Simulation summary

bismuth ruthenium oxide (BiRuO3) (R3c) by PBEsol → mean density of states in a window of roughly ±0.2 eV centred on EF 0.688 states/eV per atom
Zr3Al (Pm-3n), on the lattice of Nb3Al by WC (remark: doubtful) → mean density of states in a window of roughly ±0.2 eV centred on EF 0.998 states/eV per atom
W6PtAl (Pm-3), +0.5% biaxial strain in the (001) plane by LDA+SOC → mean density of states in a window of roughly ±0.2 eV centred on EF 0.530 states/eV per atom
titanium tantalum aluminum carbide (TiTaAlC) (P-3m1), +1.5% (0001) biaxial strain by rev-vdW-DF2 → mean density of states in a window of roughly ±0.2 eV centred on EF 0.286 states/eV per atom
CoPd2Pt intermetallic (Cm) by PBE → mean density of states in a window of roughly ±0.2 eV centred on EF 1.138 states/eV per atom, mean Fermi velocity ⟨vF⟩ 2.908 10⁵ m/s, spin polarization near the Fermi level -55.05 %, largest atomic spin magnetic moment 2.081 μB
In3AlP3As (Amm2) by LDA → mean density of states in a window of roughly ±0.2 eV centred on EF 0.470 states/eV per atom
VW2 intermetallic (Fmmm), -0.8% (001) biaxial strain by r²SCAN → mean density of states in a window of roughly ±0.2 eV centred on EF 0.534 states/eV per atom, mean Fermi velocity ⟨vF⟩ 6.404 10⁵ m/s
Nb2TaCN2 (P3m1) by PBE → mean density of states in a window of roughly ±0.2 eV centred on EF 0.404 states/eV per atom
molybdenum nitride (Mo2N) (R-3m), uniaxially strained by +0.75% along [0001] by PBE → mean density of states in a window of roughly ±0.2 eV centred on EF 0.565 states/eV per atom, mean Fermi velocity ⟨vF⟩ 4.072 10⁵ m/s
titanium silicide (TiSi) (Cmmm) by PW91 → mean density of states in a window of roughly ±0.2 eV centred on EF 0.586 states/eV per atom, mean Fermi velocity ⟨vF⟩ 4.195 10⁵ m/s
Cu3Al intermetallic (Pmmn), +1% (010) biaxial strain by PBEsol → mean density of states in a window of roughly ±0.2 eV centred on EF 0.327 states/eV per atom
niobium tungsten telluride (NbWTe4), atomically thin sheet, in-plane εxx = εyy = +3% by r²SCAN (remark: doubtful: the average over energy may be far from the value at the Fermi level itself, and can even change the other way) → mean density of states in a window of roughly ±0.2 eV centred on EF 0.568 states/eV per atom
Cs3Bi intermetallic (P6_3/mmc) by PBEsol (remark: doubtful: the average over energy may be far from the value at the Fermi level itself, and can even change the other way) → mean density of states in a window of roughly ±0.2 eV centred on EF 0.217 states/eV per atom
tantalum chromium molybdenum nitride (TaCrMo2N4) (P-6m2) by r²SCAN → mean density of states in a window of roughly ±0.2 eV centred on EF 0.482 states/eV per atom
RuCu2Al3 (Fmm2) by PBE → mean density of states in a window of roughly ±0.2 eV centred on EF 0.440 states/eV per atom
HgBi2 intermetallic (P6/mmm) by revTPSS → mean density of states in a window of roughly ±0.2 eV centred on EF 0.481 states/eV per atom, mean Fermi velocity ⟨vF⟩ 10.07 10⁵ m/s
IrCo3Si4 (Pm) by LDA → mean density of states in a window of roughly ±0.2 eV centred on EF 0.472 states/eV per atom, spin polarization near the Fermi level -8.83 %, largest atomic spin magnetic moment 0.153 μB
CuZn intermetallic (R-3m), +2.25% (0001) biaxial strain by r²SCAN → mean density of states in a window of roughly ±0.2 eV centred on EF 0.267 states/eV per atom
NbWS2Te2 (P-6m2), [11-20]–[0001] shear strain: +0.75% by rev-vdW-DF2 → mean density of states in a window of roughly ±0.2 eV centred on EF 0.742 states/eV per atom, E(ε) − E(0) 0.077 meV atom⁻¹, shear stress 0.132 GPa
Zr4CN3 (Cmmm), uniaxially strained by -1% along [001] by SCAN → mean density of states in a window of roughly ±0.2 eV centred on EF 0.271 states/eV per atom
FeCoNi (P3m1), +1% uniaxial strain along [0001] by PBEsol → mean density of states in a window of roughly ±0.2 eV centred on EF 1.239 states/eV per atom, mean Fermi velocity ⟨vF⟩ 2.471 10⁵ m/s, spin polarization near the Fermi level -61.65 %, largest atomic spin magnetic moment 2.355 μB, E(ε) − E(0) 0.892 meV atom⁻¹, uniaxial normal stress (compression negative) 3.379 GPa
titanium mercury lead carbide (Ti4HgPbC2) (P-6m2), +0.5% (11-20) biaxial strain by r2SCAN+rVV10 → mean density of states in a window of roughly ±0.2 eV centred on EF 0.354 states/eV per atom
niobium titanium molybdenum nitride (NbTi2MoN4) (P4/mmm), external pressure of 8 GPa by AM05 → mean density of states in a window of roughly ±0.2 eV centred on EF 0.514 states/eV per atom
ordered Si2.5Ge0.5C2 (R3m) by r²SCAN → mean density of states in a window of roughly ±0.2 eV centred on EF 0.174 states/eV per atom
zirconium tin telluride (ZrSnTe4) (P-4m2) by LDA → mean density of states in a window of roughly ±0.2 eV centred on EF 0.560 states/eV per atom
WC-type MoN (P-6m2) by revTPSS → mean density of states in a window of roughly ±0.2 eV centred on EF 0.546 states/eV per atom, mean Fermi velocity ⟨vF⟩ 6.309 10⁵ m/s
GeCoSi (F-43m) by LDA → mean density of states in a window of roughly ±0.2 eV centred on EF 0.405 states/eV per atom, mean Fermi velocity ⟨vF⟩ 6.788 10⁵ m/s
TiReFeCo intermetallic (P4mm) by LDA → mean density of states in a window of roughly ±0.2 eV centred on EF 1.319 states/eV per atom, mean Fermi velocity ⟨vF⟩ 1.778 10⁵ m/s, spin polarization near the Fermi level -27.28 %, largest atomic spin magnetic moment 1.220 μB
MnFePtNi (Pmmm) by PBE → mean density of states in a window of roughly ±0.2 eV centred on EF 1.069 states/eV per atom, spin polarization near the Fermi level -46.56 %, largest atomic spin magnetic moment 3.355 μB
ZrNbCN (P4/mmm), +1% (001) biaxial strain by PBE → mean density of states in a window of roughly ±0.2 eV centred on EF 0.382 states/eV per atom, mean Fermi velocity ⟨vF⟩ 7.525 10⁵ m/s, E(ε) − E(0) 4.317 meV atom⁻¹, average of the two in-plane principal stresses (tension taken as positive) 5.987 GPa
GaInSb2 (P3m1) by PBEsol (remark: doubtful) → mean density of states in a window of roughly ±0.2 eV centred on EF 0.025 states/eV per atom
Co5Pd (R32), -2% uniaxial strain along [1-100] by BLYP → mean density of states in a window of roughly ±0.2 eV centred on EF 0.883 states/eV per atom, spin polarization near the Fermi level -68.77 %, largest atomic spin magnetic moment 1.666 μB